Computed values

## Ir2La3 (10-11) surface (#148)
r2SCAN results
work function Φ: 2.77 eV

## Ba8As5Cl (110) surface (#82)
r2SCAN+rVV10 results
γ_surf: 0.62 J/m2

## NbTe4 (#130)
r2SCAN+rVV10 results
γ (most stable face and termination): 0.28 J/m2
Φ (lowest-energy face, lowest-energy termination): 4.67 eV

## AgCu2PTe4 (I-42m)
r2SCAN+rVV10 results
mass density: 6.06 g/cc
formation energy with respect to competing phases: 64 meV atom⁻¹
atomization energy per atom: 3.13 eV atom⁻¹
DOS at the Fermi level: 0.01 per eV per atom

## FeCo6 (C2/m)
r2SCAN results
largest atomic magnetic moment: 2.96 μB
magnetisation μ_0M: 2.15 T
magnitude of the spin polarization at the Fermi level: 69 %
E(lowest non-FM order) − E(FM): 174 meV per magnetic atom

## BeGeAs2 (I-42d), (110) surface
band alignment in G0W0 (on r2SCAN's bands) results
quasiparticle ionisation energy (IE) from G_0W_0: 5.86 eV
E_vac − E_CBM (G0W0, most stable face): 4.41 eV

## Ta2NdN4 (#63), neutral N vacancy, N-rich
r2SCAN results
formation enthalpy: 2.84 eV

## Fe3ReZr2 (#166)
r2SCAN results
incompressibility: 159 GPa